Simulation summary

AlIr$_4$, film, in (100) orientation,, about 9 Å thick ({310} on the underlying cubic axes), with Cu for the outermost Ir / vdW-DF / WF: 4.54 eV
TiNbSi [P-62m], (10-10) surface, 17.6 Å film / LDA / WF: 4.38 eV
Al$_4$Ge$_2$La$_3$ (010) surface [C2/m, No. 12], 6.5 Å film / PBEsol / WF: 3.88 eV
Ge$_2$Hf$_2$NbTa (100) surface [Immm, No. 71], 5.7 Å film / HSE06 / WF: 4.04 eV
Ni$_2$SnU$_2$ (100) surface [P4/mbm, No. 127], 13.3 Å film / LDA / WF: 3.72 eV
Ti3C2O [C2/m], (010) surface, 4.5 Å film / PBEsol / WF: 3.46 eV
La6In2N [Fm-3m], (111) surface, 17.5 Å film / PBEsol / WF: 3.08 eV
Ag$_2$Cu$_4$Ni (100) surface [I4mm, No. 107], 6.9 Å film / TM (remark: doubtful: the cells may differ in a second way, such as a distortion that only some of them made, so their differences needn't come from the stated change) / WF: 4.34 eV
Ga$_6$ScY$_2$ (10-10) surface [P6/mmm, No. 191], 19.0 Å film / r²SCAN / WF: 4.25 eV
YAuIn [P-62m], (10-10) surface, 19.8 Å film / HSE06 / WF: 3.53 eV
Pt$_4$S$_2$Se$_3$Te$_3$, Sb$_{\mathrm{Te}}$ (site 1 of 3) in a sheet, 1 in 6 / SCAN+rVV10 (remark: doubtful) / WF: 4.52 eV
Au$_2$Sn (101) surface [I4/mmm, No. 139], 10.2 Å film / SOGGA / WF: 4.24 eV
SiTe$_3$Y, neutral V$_{\mathrm{Y}}$ in a sheet, 40-atom cell / TASK / WF: 5.91 eV
As$_2$HfNi$_7$ (100) surface [I4/mmm, No. 139], 7.4 Å film / r²SCAN / WF: 4.47 eV
CrRh$_3$, film, in (100) orientation,, about 8 Å thick, with Pt for the outermost Cr / MS1 / WF: 5.16 eV
Cr$_3$Rh$_4$ (100) surface [I4/mmm, No. 139], 5.3 Å film / PBEsol (remark: doubtful: the cells may differ in a second way, such as a distortion that only some of them made, so their differences needn't come from the stated change) / WF: 4.81 eV
Cl$_2$O$_2$Os [I4/mmm, No. 139], atomically thin sheet, 1 layer / HISS (remark: doubtful: this k-mesh is coarse for a metal) / WF: 7.49 eV
AuCuGa$_2$La (110) surface [P4/nmm, No. 129], 6.5 Å film / r²SCAN / WF: 3.80 eV
Ba$_3$Ga$_4$Si$_2$ (110) surface [C2/m, No. 12], 8.1 Å film / r²SCAN / WF: 3.21 eV
SrPt2In2 [C2/m], (010) surface, 8.8 Å film / WC / WF: 3.80 eV
B$_2$Co$_2$Mg (100) surface [I4/mmm, No. 139], 6.9 Å film / HSE06 / WF: 4.36 eV
ordered Ti$_2$Ge$_{0.5}$Si$_{0.5}$ (101) surface [P4/mcc, No. 124], 9.6 Å film / PBEsol / WF: 3.72 eV
AgPd$_8$Zn$_2$ (010) surface [Immm, No. 71], 10.3 Å film / HSEsol / WF: 4.97 eV
GeScTb, film, in (001) orientation,, about 8 Å thick, with Lu for the outermost Tb / HSE12 / WF: 2.47 eV
MnFe4 [Fmmm], (010) surface, 5.9 Å film / r²SCAN (remark: doubtful) / WF: 4.89 eV
Ca4Mg [I4/m], (001) surface, 10.0 Å film / r²SCAN / WF: 2.79 eV
IrRuSc$_2$, film, in (110) orientation,, about 9 Å thick / HSE06 / WF: 4.06 eV
CsCl-type RhSm (110) surface, 4.8 Å film / PBEsol / WF: 2.94 eV
AgInZr$_2$ (110) surface [P4/mmm, No. 123], 6.6 Å film / vdW-DF-C09 / WF: 3.63 eV
TiTa2WN4 [P3m1], (11-20) surface, 5.8 Å film / HSE06 / WF: 4.46 eV
CuNiTe (001) surface [P4/nmm, No. 129], 11.5 Å film / r2SCAN+rVV10 / WF: 4.33 eV
Fe$_5$Si (11-20) surface [P-3m1, No. 164], 7.9 Å film / PBEsol / WF: 5.01 eV